[PBEsol on rescaled r2SCAN geometries] Zr (zirconium) [P63/mmc, #194], bound vacancy–hydrogen pair, H next to 3 Zr, including the vacancy's formation, H taken from H2 gas (remark: not checked against measurements): solution energy (without zero-point energy) = 1.39 eV, solution energy (with zero-point energy from r2SCAN) = 1.46 eV
[RPBE//rev-vdW-DF2] the reaction Al(CH3CH(CH2)CH3)Cl2* → AlCl2* + CH3CH(CH2)CH3* on Al/Sc-terminated Al3Sc(111): activation barrier from the adsorbed reactant = 0.91 eV, energy of the transition state relative to the gas-phase reactant = 0.30 eV
[PBEsol] Mo (molybdenum) [Im-3m, #229], substitutional Sc on the Mo site at the 1/2⟨111⟩ 71° mixed dislocation, Burgers vector 1/2⟨111⟩, line along ⟨111⟩, glide plane (110), one defect per 8.1 Å of line: distance from Sc to its nearest atom (in the bulk) = 2.76 Å, Löwdin charge of Sc (in the bulk) = 0.14 e
[r2SCAN + T-matrix and Boltzmann transport] diamond cubic Si [Fd-3m], interstitial Al, charge +1, no free-carrier scattering, 1e20 defects/cm³ (remark: this method missed its lab check on dopants that give free carriers): mean phonon-defect scattering rate from the force-constant change alone (1 THz) = 0.015 ns⁻¹, mean phonon-defect scattering rate from the force-constant change alone (1.5 THz) = 0.080 ns⁻¹, mean phonon-defect scattering rate from the force-constant change alone (2 THz) = 0.30 ns⁻¹, mean phonon-defect scattering rate from the force-constant change alone (3 THz) = 4.0 ns⁻¹, mean phonon-defect scattering rate from the force-constant change alone (4 THz) = 36 ns⁻¹, mean phonon-defect scattering rate from the force-constant change alone (6 THz) = 42 ns⁻¹
[transition-state theory on rev-vdW-DF2//r2SCAN+rVV10] bare (111) face of copper, reaction Ru(dmbd)(CO)3 → Ru(CO)3* + dmbd* (Ru(dmbd)(CO)3 = tricarbonyl(2,3-dimethylbutadiene)ruthenium) at a full inhibitor layer of ethanol (bound by EtOH → C2H5O* + ½ H2; 4.7 per nm²), less one molecule per cell,, 1.48 nm² cell, gas at 10 Pa (remark: not checked against measurements; from a constrained structure, not a true saddle; the inhibitors move aside, over an unknown barrier; with estimated vibrations): Arrhenius activation energy of the reaction from the adsorbed state (250 °C) = 0.77 eV, log10 of the rate constant of the reaction from the adsorbed state in s⁻¹ (250 °C) = 3.6, log10 of the reverse rate constant in s⁻¹ (250 °C) = 3.4, log10 of the forward rate per site in s⁻¹, ignoring the reverse reaction (250 °C) = -6.5
[ωB97M-V//ωB97X-D3(BJ)] gas-phase dissociative ionization e⁻ + ReO(NMe2) → ReO + NMe2⁺ + 2 e⁻ (remark: not checked against measurements; a ground state's spin is unsure; lacks the spin-orbit correction; the ion is taken intact, though it has a lower isomer): thermochemical threshold energy at 0 K = 12.69 eV
[r2SCAN+rVV10] tetragonal (P42/nmc) Hf0.5Zr0.5O2 with Y on 9.38% of the cation sites and P on 9.38% of the cation sites, stress-free, one quasi-random Hf13Zr13Y3P3O64 cell (remark: the tetragonal cell is distorted, and is tetragonal only on average): effective coordination number of Y = 7.0, mean bond length of Y = 2.285 Å, effective coordination number of Hf = 6.1, mean bond length of Hf = 2.111 Å, effective coordination number of Zr = 6.1, mean bond length of Zr = 2.124 Å
[B2GP-PLYP-D3(BJ)//ωB97X-D3(BJ)] gaseous LuOF, name: fluorooxolutetium (remark: not checked against measurements): vertical ionization energy = 9.13 eV, adiabatic ionization energy = 8.56 eV, vertical electron affinity = 1.42 eV, adiabatic electron affinity = 1.54 eV, anion vertical detachment energy = 1.55 eV
[ωB97X-D3(BJ)] gaseous ZrCl2(NEt2)⁻, singlet, anion of: dichloro(diethylamido)zirconium: zero-point energy = 3.818 eV
[r2SCAN+SOC] SrAg5 [P6/mmm, #191] (remark: not checked against measurements): product ρλ of resistivity and mean free path (constant mean free path, along a) = 15.4 ×10⁻¹⁶ Ω m², product ρλ of resistivity and mean free path (constant mean free path, along c) = 8.30 ×10⁻¹⁶ Ω m², product ρλ of resistivity and mean free path (constant mean free path, averaged over directions) = 12.0 ×10⁻¹⁶ Ω m²
[PBE0-D3(BJ)//ωB97X-D3(BJ)] the gas-phase dissociative electron attachment e⁻ + MoFCl3 → MoFCl2⁻ + Cl (remark: not checked against measurements): thermochemical threshold energy at 0 K = 1.34 eV
[transition-state theory on rev-vdW-DF2 on r2SCAN+rVV10 geometries] normal-density amorphous SiO2 generated by bond switching, one CH4 molecule (remark: not checked against measurements; the glass is a bond-switching model; uncertain by an order of magnitude or more; a real film may be far more permeable): log10 of the permeability in mol/(m s Pa) (dilute gas, 25 °C, median over 5 cells) = -41.9, log10 of the permeability in mol/(m s Pa) (dilute gas, 200 °C, median over 5 cells) = -32.1, log10 of the permeability in mol/(m s Pa) (dilute gas, 400 °C, median over 5 cells) = -27.1, log10 of the permeability in mol/(m s Pa) (dilute gas, 900 °C, median over 5 cells) = -21.9
[a collision-limit estimate on PBE0-D3(BJ)] gas-phase reaction ScCl2(OEt) → ScCl2 + OEt (remark: not checked against measurements): log10 of an upper bound on the high-pressure rate constant in s⁻¹ (200 °C) = -33.0, log10 of an upper bound on the high-pressure rate constant in s⁻¹ (300 °C) = -24.0, log10 of an upper bound on the high-pressure rate constant in s⁻¹ (400 °C) = -17.6
[scalar-relativistic ωB97M-V] pair of neutral Cu and Rh atoms in vacuum, lowest electronic state found, relative to the separate atoms (remark: not checked against measurements): interaction energy (0.7 Å apart) = 576.8 eV, interaction energy (0.8 Å apart) = 335.9 eV, interaction energy (0.9 Å apart) = 204.2 eV, interaction energy (1 Å apart) = 126.3 eV, interaction energy (1.1 Å apart) = 78.23 eV, interaction energy (1.2 Å apart) = 48.25 eV
[rev-vdW-DF2] the reaction CH3CH2OH* → CH3CH2O* + H* on Ru(0001) precovered with 1.9 (EtCp) per nm², 1.59 nm² cell: O-H distance in the transition state (breaking bond) = 1.40 Å, magnitude of the transition state's imaginary frequency (rigid slab) = 1147 cm-1, net Bader charge on the adsorbate in the transition state = -0.40 e, zero-point correction to the forward barrier = -0.23 eV
[scalar-relativistic CCSD(T)] pair of neutral K and Rh atoms in vacuum, lowest electronic state found, spin-unrestricted (remark: unlike r2SCAN's): net number of unpaired spins (0.4 Å apart) = 0.00
[r2SCAN] polar orthorhombic (Pca21) ZrO2 with C on 3.12% of the cation sites, stress-free, one quasi-random Zr31CO64 cell, uniform polarization reversal with the polar and spacer layers swapping roles (remark: the same calculation in r2SCAN+rVV10 missed its lab check; real films switch at far lower fields): intrinsic coercive field from the path's steepest slope (forward) = 10.1 MV/cm, intrinsic coercive field from the path's steepest slope (backward) = 4.8 MV/cm
[r2SCAN] amorphous indium gallium zinc oxide with an atomic ratio of In:Ga:Zn = 3:1:2, Zn atom (bonded to 5 O; 3.27 Å from the defect) at interstitial H (charge -1; as a hydroxyl; nearest metals Zn at 2.3 Å, Zn at 2.5 Å, In at 2.8 Å, In at 2.8 Å and Zn at 2.9 Å) (remark: such values missed their lab check; a learned potential made the glass; it may ionize in a larger cell; metals trap two of the electrons, and in HSE06 such forms are almost never as stable as charge +1): quadrupole coupling C_Q of ⁶⁷Zn = -27.6 MHz, field-gradient asymmetry η = 0.42
[ωB97M-V//ωB97X-D3(BJ)] gas-phase dissociation 4-MeOC6H4NH2 → C6H6N (SMILES Nc1cc[c]cc1) + OCH3, parent molecule: 4-methoxyaniline (remark: not checked against measurements): bond dissociation energy at 0 K = 4.30 eV
[r2SCAN+rVV10] a free-standing (001) film of 6 cation layers cut from monoclinic (P21/c) Hf0.5Zr0.5O2, Hf and Zr in alternate planes, 2×1 cell, bare (remark: not checked against measurements; the k-mesh can miss a band edge): ionisation energy (face with the higher vacuum level) = 7.81 eV, ionisation energy (face with the lower vacuum level) = 7.33 eV, electron affinity (face with the higher vacuum level) = 3.73 eV, electron affinity (face with the lower vacuum level) = 3.25 eV, theoretical band gap (counting any surface states) = 4.08 eV
[r2SCAN on HSE06 geometries] 4H-carborundum, complex formed by P at the Si position and the N interstitial, 4H polytype, charge +1, spin 1/2, on the quasi-cubic site of Si, about C1 symmetry, nucleus: C with 4 Si at 1.86 to 1.88 Å, 2.83 Å from the atom with the most spin, mean of 2 alike (remark: in a test radical the isotropic part was over 25% off the all-electron value): isotropic ¹³C hyperfine coupling a = 14.4 MHz, axial ¹³C hyperfine coupling b (A∥ = a + 2b) = 2.66 MHz
[ωB97M-V//PBE0-D3(BJ)] gas-phase reaction CH3CHCH2 → CH2CHCH2 + H: reaction enthalpy at 298 K = 364.5 kJ/mol
[HSE06 on r2SCAN geometries] a-InGaZnO4, O atom (bonded to 1 In and 2 Ga; 1.96 Å from the defect) at an O vacancy holding two H (charge +2; as one H on metal and a hydroxyl; the missing O was bonded to 1 In and 2 Ga; nearest metals Ga at 1.9 Å, Ga at 2.1 Å, In at 2.3 Å, Zn at 2.9 Å and Zn at 3.1 Å) (remark: such values missed their lab check; a learned potential made the glass; includes a lasting rearrangement of the glass): quadrupole coupling C_Q of ¹⁷O = 5.30 MHz
[r2SCAN] Ir substituting for Al at the metastable form of the coincidence interface of IrAl(110) with O-terminated α-quartz SiO2(0001), one antisite atom per 1.27 nm², matched at 10:6 surface cells, rotated by 0°, SiO2 strained by 1.4% and -0.6% (remark: not checked against measurements; an idealized interface, with no sites tried inside the SiO2; the partner has distorted; the clean interface may be only metastable; the host has moments that may be an artifact): segregation energy from a substitutional site in bulk IrAl (negative if bound) (most stable site) = -1.31 eV